First-principles data

LAK on r²SCAN geometries predicts that a Zn atom (bonded to 4 O; 3.95 Å from the defect) at an O vacancy holding two H (charge +2; as one H on metal and a hydroxyl; the missing O was bonded to 1 Ga and 3 Zn; nearest metals Ga at 1.7 Å, Zn at 2.3 Å, Zn at 2.8 Å, Zn at 3.0 Å and Zn at 3.4 Å) in amorphous Ga-Zn mixed oxide with a molar Ga-to-Zn ratio of 1:2 (remark: such values missed their lab check; a learned potential made the glass; the sign means little, as η is near 1) has a zinc-67 quadrupolar coupling C_Q of -39.4 MHz.

HSE06 on r²SCAN geometries gives a Zn atom (bonded to 4 O; 2.54 Å from the defect) at interstitial H (charge -1; as a hydroxyl; nearest metals Zn at 2.4 Å, Zn at 2.5 Å, Zn at 2.7 Å, Zn at 2.8 Å and In at 2.8 Å) in amorphous In-Zn mixed oxide with a molar In-to-Zn ratio of 1:5 (remark: such values missed their lab check; a learned potential made the glass; it may ionize in a larger cell; metals trap two of the electrons, and in HSE06 such forms are almost never as stable as charge +1; includes a lasting rearrangement of the glass) a zinc-67 quadrupolar coupling C_Q of 33.3 MHz.

DFT (r2SCAN) predicts that a Zn atom (bonded to 4 O; 3.60 Å from the defect) at interstitial H (charge -1; as a hydroxyl; nearest metals Zn at 2.2 Å, Zn at 2.3 Å, Zn at 2.3 Å, Zn at 2.4 Å and Zn at 2.5 Å) in amorphous Ga-Zn mixed oxide with a molar Ga-to-Zn ratio of 1:5 (remark: such values missed their lab check; a learned potential made the glass; it may ionize in a larger cell; metals trap two of the electrons, and in HSE06 such forms are almost never as stable as charge +1) has a zinc-67 quadrupolar coupling C_Q of -23.4 MHz and an electric field gradient asymmetry parameter of 0.19.

LAK on r²SCAN geometries gives a Zn atom (bonded to 4 O; to 5 O without the defect; 2.32 Å from the defect) at an O vacancy holding one H (charge +1; as H on metal; the missing O was bonded to 1 In and 3 Zn; nearest metals Zn at 2.0 Å, In at 2.2 Å, Zn at 2.3 Å, In at 3.0 Å and Zn at 3.1 Å) in amorphous In-Zn mixed oxide with a molar In-to-Zn ratio of 1:1 (remark: such values missed their lab check; a learned potential made the glass; includes a lasting rearrangement of the glass) a zinc-67 quadrupolar coupling C_Q of 26.4 MHz.

DFT (r2SCAN) predicts that a Zn atom (bonded to 3 O; to 4 O without the defect; 3.03 Å from the defect) at an O vacancy holding one H (charge -1; as H on metal; the missing O was bonded to 2 Ga and 1 Zn; nearest metals Zn at 1.7 Å, Ga at 1.9 Å, Zn at 2.5 Å, Zn at 3.0 Å and Ga at 3.1 Å) in amorphous Ga-Zn mixed oxide with a molar Ga-to-Zn ratio of 1:1 (remark: such values missed their lab check; a learned potential made the glass; metals trap two of the electrons; includes a lasting rearrangement of the glass) has a zinc-67 quadrupolar coupling C_Q of 47.4 MHz and an electric field gradient asymmetry parameter of 0.63.

HSE06 on r²SCAN geometries predicts that a Zn atom (bonded to 4 O; 3.08 Å from the defect) at an O vacancy holding one H (charge -1; as H on metal; the missing O was bonded to 2 In and 2 Zn; nearest metals Zn at 1.5 Å, In at 1.7 Å, Zn at 2.1 Å, In at 2.5 Å and In at 3.5 Å) in amorphous In-Ga-Zn oxide (In:Ga:Zn = 2:1:3) (remark: such values missed their lab check; a learned potential made the glass; it may ionize in a larger cell; metals trap two of the electrons, and in HSE06 such forms are almost never as stable as charge +1) has a zinc-67 quadrupolar coupling C_Q of -22.3 MHz.

DFT (r2SCAN) predicts that a Zn atom (bonded to 4 O; to 5 O without the defect; 2.03 Å from the defect) at an O vacancy (charge +2; the missing O was bonded to 2 In, 1 Ga and 1 Zn; nearest metals Zn at 2.0 Å, Ga at 2.5 Å, In at 2.6 Å, In at 2.7 Å and Ga at 2.8 Å) in amorphous In-Ga-Zn oxide (In:Ga:Zn = 2:1:2) (remark: such values missed their lab check; a learned potential made the glass; the sign means little, as η is near 1) has a zinc-67 quadrupolar coupling C_Q of 21.3 MHz and an electric field gradient asymmetry parameter of 0.90.

LAK on r²SCAN geometries gives a Zn atom (bonded to 4 O; 3.26 Å from the defect) at an O vacancy (charge +2; the missing O was bonded to 3 In; nearest metals In at 2.1 Å, In at 2.5 Å, In at 2.8 Å, Zn at 3.0 Å and Zn at 3.3 Å) in amorphous In-Zn oxide (In:Zn = 2:1) (remark: such values missed their lab check; a learned potential made the glass; includes a lasting rearrangement of the glass) a zinc-67 quadrupolar coupling C_Q of -10.6 MHz.

LAK on r²SCAN geometries gives a Zn atom (with a share of the trapped electrons; neighbours O at 1.91 and 1.96 Å; nearest metal Ga at 2.32 Å; 1.83 Å from the defect) at an O vacancy holding one H (charge -1; as H on metal; the missing O was bonded to 2 Ga and 1 Zn; nearest metals Ga at 1.4 Å, Zn at 1.8 Å, Ga at 2.2 Å, Ga at 3.1 Å and Ga at 3.2 Å) in amorphous Ga-Zn mixed oxide with a molar Ga-to-Zn ratio of 2:1 (remark: such values missed their lab check; a learned potential made the glass; metals trap two of the electrons) a zinc-67 quadrupolar coupling C_Q of 45.3 MHz and an electric field gradient asymmetry parameter of 0.53.

DFT (r2SCAN) gives a Zn atom (bonded to 4 O; 3.05 Å from the defect) at interstitial H (charge -1; as H on metal; nearest metals Zn at 1.6 Å, In at 1.9 Å, Zn at 2.7 Å, Zn at 3.0 Å and Zn at 3.1 Å) in amorphous In-Zn oxide (In:Zn = 1:3) (remark: such values missed their lab check; a learned potential made the glass; usually not the lowest form at this charge) a zinc-67 quadrupolar coupling C_Q of 24.6 MHz and an electric field gradient asymmetry parameter of 0.60.

HSE06 on r²SCAN geometries gives a Zn atom (bonded to 4 O; to 5 O without the defect; 2.47 Å from the defect) at an O vacancy holding one H (charge -1; as H on metal; the missing O was bonded to 2 In and 2 Zn; nearest metals Zn at 1.7 Å, Zn at 1.9 Å, In at 2.4 Å, Zn at 2.5 Å and Ga at 3.2 Å) in amorphous mixed oxide of indium, gallium and zinc in the atomic proportions 3:1:1 (remark: such values missed their lab check; a learned potential made the glass; it may ionize in a larger cell; metals trap two of the electrons, and in HSE06 such forms are almost never as stable as charge +1; includes a lasting rearrangement of the glass) a zinc-67 quadrupolar coupling C_Q of 9.1 MHz.

DFT (r2SCAN) gives a Zn atom (neighbours O at 1.91, 2.02 and 2.03 Å; H at 1.54 Å; nearest metal Ga at 3.04 Å; 1.54 Å from the defect) at an O vacancy with one H 3.3 Å away (charge -1; as H on metal; the missing O was bonded to 2 Ga and 1 Zn; the metals nearest to the vacant site are Ga at 1.6 Å, In at 2.0 Å, Ga at 2.2 Å, Zn at 3.3 Å and In at 3.7 Å) in amorphous mixed oxide of indium, gallium and zinc in the atomic proportions 10:1:1 (remark: such values missed their lab check; a learned potential made the glass; it may ionize in a larger cell; metals trap two of the electrons, and in HSE06 such forms are almost never as stable as charge +1; includes a lasting rearrangement of the glass) a zinc-67 quadrupolar coupling C_Q of 28.8 MHz and an electric field gradient asymmetry parameter of 0.51.